- V4CrAl3 intermetallic [Pmmm]: DFT (r2SCAN) formation energy per atom -0.21 eV atom⁻¹
- Ba4LaTa10O30 (barium lanthanum tantalum oxide) [Imm2]: DFT (r2SCAN) formation energy per atom -3.28 eV atom⁻¹
- Ca2LaMgN (calcium lanthanum magnesium nitride) [P4/mmm]: r2SCAN+rVV10 formation energy per atom -0.61 eV atom⁻¹
- In24Sn5 [I-43m]: DFT (r2SCAN) formation energy per atom 0.05 eV atom⁻¹
- Ba6AsTe2Br3 [C2/m]: r2SCAN+rVV10 formation energy per atom -1.98 eV atom⁻¹
- C16H20INO2 [P-1]: r2SCAN+rVV10 formation energy per atom -0.17 eV atom⁻¹
- Yb2PdGe6 (ytterbium palladium germanide) [Amm2]: DFT (r2SCAN) formation energy per atom -0.43 eV atom⁻¹
- PdS6Br2 [P-1]: r2SCAN+rVV10 formation energy per atom -0.14 eV atom⁻¹
- AuICl2 [Pnma]: r2SCAN+rVV10 formation energy per atom -0.32 eV atom⁻¹
- La2MgMoO6 (lanthanum magnesium molybdenum oxide) [P-1]: r2SCAN+U formation energy per atom -3.18 eV atom⁻¹
- Y6AuTe3Se2 [C2/m]: r2SCAN+rVV10 formation energy per atom -1.66 eV atom⁻¹
- Ba3Ti20O40 (barium titanium oxide) [C2/m]: r2SCAN+U formation energy per atom -3.32 eV atom⁻¹